Simulation summary

Formula; Space group; System; experiment; Theory; Work function [eV]
(001) La3Pt2Si2N3 surface; I4/mmm; LaN termination above N; -; DFT (r2SCAN); 1.45
(10-11) ScRh3Si7 surface; R-3c; a half layer of RhSi termination above Si, Si, RhSi and Sc; -; DFT (r2SCAN); 4.54
(010) Eu2Rh5B4 surface; Fmmm; a half layer of Eu2Rh termination above 2 B; -; DFT (r2SCAN); 2.84
(103) CaNi2P2 surface; I4/mmm; Ni termination above P; -; DFT (r2SCAN); 3.75
(0001) CaAuSb surface; P63mc; Au termination above Sb; -; DFT (r2SCAN); 5.09
(100) Ba4SrCa4 surface; I4/mmm; 2 Ca termination above Ba; -; DFT (r2SCAN); 2.54
(001) high-temperature Ru2Ge3 surface; -; a half layer of RuGe2 termination above Ru; -; DFT (r2SCAN); 4.72
(110) FeCoSn4 surface; I422; a half layer of Sn termination above Sn and FeCo; -; DFT (r2SCAN); 4.47
Y3ZnAl2; P4/mmm; (100) surface, ending in ZnAl2 over 3 Y; -; DFT (r2SCAN); 4.21
(100) PuIr2Si2 surface; P4/nmm; PuIr2Si2 termination above PuIr2Si2; -; DFT (r2SCAN); 4.20
(111) Mn2Al3 surface; P4132; a half layer of Al termination above 3 Al and 3 Mn; -; DFT (r2SCAN); 4.31
(100) Sc5SiTe4 surface; I4/m; a half layer of ScTe termination above Te; -; DFT (r2SCAN); 3.36
(100) Fe3Pt surface; Fm-3m; a half layer of Fe termination above FePt; -; DFT (r2SCAN); 4.04
In7Ga3; P-1; (01-1) surface, ending in In over In and Ga; -; DFT (r2SCAN); 3.97
(101) BaPdSn3 surface; I4mm; Ba termination above Sn and Sn; -; DFT (r2SCAN); 2.11
Ag4TeS5; I4/m; (110) surface, ending in Ag over S, S, Ag and TeS; -; DFT (r2SCAN); 5.16
CaPt3Ga2; P6/mmm; (10-10) surface, ending in half a plane of Ga over 2 Pt; -; DFT (r2SCAN); 4.81
(100) Sc5Ir4Ag surface; P4/mmm; Ir4Ag termination above 5 Sc; -; DFT (r2SCAN); 4.21
(100) Sr2Au4GaSi3 surface; P-4m2; SrAu2GaSi termination above SrAu2Si2; -; DFT (r2SCAN); 3.92
(011) Ti3NiIr2GaAl2 surface; Amm2; Ga termination above Ir; -; DFT (r2SCAN); 4.69
(0001) Y6NiIn2 surface; P-62m; Y3Ni termination above Y3In2; -; DFT (r2SCAN); 2.84
(11-20) Sc3RhGa3Ge2 surface; P-62m; Ga termination above 2 Sc; -; DFT (r2SCAN); 3.23
Hf2Ru3Sb2; R3m; (01-15) surface, ending in Sb over Ru; -; DFT (r2SCAN); 4.23
(210) Ru2P surface; Pnma; RuP termination above Ru; -; DFT (r2SCAN); 4.76
YZr2N3; I4/mmm; (101) surface, ending in half a plane of N over Zr, N and Y; -; DFT (r2SCAN); 3.65
(310) Sr2YCu2GaO7 surface; Ima2; Cu termination above Ga; -; DFT (r2SCAN); 4.04
YMn2Si2; I4/mmm; (001) surface, ending in Si over 2 Mn; -; DFT (r2SCAN); 4.63
(011) WMoNiB2 surface; Imm2; a half layer of Ni termination above WB; -; DFT (r2SCAN); 4.71
SrNiSn3; I4mm; (101) surface, ending in Sn over Ni; -; DFT (r2SCAN); 4.55
(001) LaAu3Ge surface; Cm; a half layer of Au termination above 2 Au; -; DFT (r2SCAN); 4.75
Ni2Si; Pnma; (001) surface, ending in Ni over Si; Ni2Si (Pnma): work function 4.94 eV; DFT (r2SCAN); 4.51
(101) YCo4B4 surface; P42/nmc; a half layer of Y2B2 termination above Co; -; DFT (r2SCAN); 3.48